Simulation summary

Within G0W0@ωB97X-D3(BJ)//ωB97X-D3(BJ), gaseous SnEt3Cl (name: chlorotriethyltin) (remark: not checked against measurements) is found to have a binding energy of occupied level 2 (counted from the highest, with levels of like energy grouped) of 11.2 eV, a binding energy of occupied level 3 (counted from the highest, with levels of like energy grouped) of 12.8 eV, a binding energy of occupied level 4 (counted from the highest, with levels of like energy grouped) of 13.2 eV, a binding energy of occupied level 5 (counted from the highest, with levels of like energy grouped) of 13.7 eV, a binding energy of occupied level 6 (counted from the highest, with levels of like energy grouped) of 14.8 eV and a binding energy of occupied level 7 (counted from the highest, with levels of like energy grouped) of 15.4 eV.